[r²SCAN] Nb2PtAl3 in P63/mmc: average volume per atom = 15.6 Å^3/atom
[r²SCAN] MgRh2Zn6 in C2/m: bare intraband plasma frequency ħω_p = 5.74 eV, lowest principal unscreened plasma frequency = 4.83 eV, lowest plasmon energy = 14.16 eV, −Re(ε)/Im(ε) at a wavelength of 633 nm = 0.29, solar absorptivity of the opaque material = 35 %, daylight transmittance of a 10 nm film = 27 %
[r²SCAN] Pt(SeO3)2 in Pa-3: mass density = 5.93 g/cm³
[r²SCAN] Sr2In3Ga5 in P-4m2: small-sphere absorption in water over the 400–700 nm range = 11 μm²/μm³, small-sphere absorption in water over the 700–1350 nm range = 4.2 μm²/μm³